Calculated properties

4H-Au [P63/mmc] | DFT (r2SCAN) | DOS near E_F (about ±0.4 eV) 0.274 states/eV per atom
TaHfSe4 [P2/m], sheet, 2-layer | DFT-PBEsol | WF 4.9 eV
bcc iron [Im-3m], (111) slab, 4.9 Å thick | DFT-PBEsol | E_surf 3.2 J/m² [experiment: Fe (Im-3m): mean surface energy = 2.17 J/m²]
Hf2AsO2Br [P21] | DFT-PBE | average volume per atom 17 A^3/atom
Ba2PCl [R-3m], substitutional O impurity at the Cl site (O_{Cl}), 14.3% O-doped | DFT-PBEsol | a-axis length 4.571 Å | lattice constant c 22.23 Å | average bond length at the dopant site (6 nearest neighbors) 3.162 Å | relative change in volume per atom -2.167 %
CoRh, (001) film, thickness ≈ 8 Å, indexed as {10-11} in the underlying hexagonal cell, Ni substituted for the outermost Co | DFT-PBEsol | WF 5.0 eV
NiCoSi2 [Pmn21], (010) slab, 5.2 Å thick | DFT-PBEsol | mean nearest-neighbour distance 2.260 Å | z_max − z_min of the slab's atomic positions 4.316 Å | minimum distance between any two atoms 2.252 Å
FePCl [Pmn21], (100) surface, 8.3 Å film | DFT-PBE (remark: doubtful) | mean nearest-neighbour distance 2.136 Å | z_max − z_min of the slab's atomic positions 6.912 Å | minimum distance between any two atoms 2.043 Å
rock-salt BaTe [Fm-3m], (110) surface, 9.8 Å film | PET-MAD-S 1.6 (machine-learned potential) | E_surf 0.6 J/m²
Si2GeN4 [P21/m], (010) slab, 7.5 Å thick | rVV10 | computed bandgap 0.9 eV
Ge2TeSe [Pmc21], sheet, 1 layer | rev-vdW-DF2 | valence band maximum below the vacuum level 4.5 eV
rhombohedral AlBiO3, substitutional Sn impurity at the Al site (Sn_{Al}), 25% Sn-doped | DFT-PBE | computed widest gap in the density of states around E_F 2.738 eV | computed ε(lowest unoccupied) − ε(highest occupied) 0.000 eV